Simulation summary

| compound | space group | system | functional | remark | result |
|---|---|---|---|---|---|
| barium strontium oxide Ba$_3$Sr$_4$O$_7$ | Immm | - | DFT-r2SCAN | - | density 5.46 g/cm³; energy above competing phases 36 meV/atom; cohesive energy 5.22 eV/atom |
| potassium niobium nitride KNbN$_2$ | P3$_1$21 | - | DFT-HSE06 | - | computed band gap 2.57 eV |
| potassium lithium fluoride KLiF$_2$ | Cmcm | - | DFT-r2SCAN | - | formation energy -3.04 eV/atom |
| CaMg$_9$Si$_{10}$As$_{20}$ | P2$_1$ | - | DFT-r2SCAN | - | volume 23.8 Å³/atom |
| strontium samarium copper sulfide SrSmCuS$_3$ | Pnma | - | DFT-HSE06 | 4f levels left out | computed least direct gap 2.15 eV; computed band gap with spin-orbit coupling 2.14 eV |
| Ga$_2$Si$_2$O$_7$ | P2$_1$/c | - | DFT-r2SCAN | - | magnetic moment 0.00 μB/atom |
| thorium nickel germanide Th$_4$Ni$_3$Ge | Pmm2 | - | DFT-r2SCAN | the magnetic order is undecided | magnetic moment 0.18 μB/atom |
| radium magnesium tungsten oxide Ra$_2$MgWO$_6$ | Fm-3m | - | DFT-HSE06 | - | computed least direct gap 4.38 eV; computed band gap with spin-orbit coupling 4.28 eV |
| calcium lanthanum hydride Ca$_3$LaH$_9$ | P-3m1 | neutral Vac$_{La}$ center | DFT-r2SCAN | - | change of the net moment by a vacancy 0.00 μB |
| full-Heusler MgPd$_2$Sb | - | - | r²SCAN+rVV10 | - | shear modulus 32 GPa; Young's modulus 89 GPa |
| Al$_3$O$_4$(OH) | Cc | compare: mixture | LDA against the same mixture relaxed again | - | energy in LDA above the mixture of its competing phases 34 meV per atom |
| barium iridium silicide Ba$_2$IrSi$_3$ | P6/mmm | - | DFT-r2SCAN | - | volume 25.5 Å³/atom |
| AgMgBeAlTe$_4$ | Pc | - | r²SCAN+rVV10 | - | volume 28.8 Å³/atom |
| cesium barium hafnium nitride CsBa$_7$Hf$_8$N$_{16}$ | Amm2 | - | DFT-r2SCAN | - | bulk modulus 105 GPa |
| strontium zinc iridium oxide Sr$_7$ZnIr$_{16}$O$_{48}$ | Cm | - | DFT-r2SCAN | - | shear modulus 36 GPa; Young's modulus 95 GPa |
| magnesium tin fluoride Mg$_7$Sn$_9$F$_{48}$ | R-3 | - | DFT-r2SCAN | - | bulk modulus 20 GPa |